First-principles data

Crystal, Symmetry, Method, Average distance from Cs to its 10 nearest neighbors [Å]
CsNaCdO₂, "C2/c, no. 15", DFT (PBEsol), 3.262